When hcp Mg (under biaxial strain of +1.5% in the (0001) plane) is calculated with DFT (PBEsol) (remark: doubtful), the lowest optical phonon at the zone centre (negative if imaginary) is 129.7 cm⁻¹.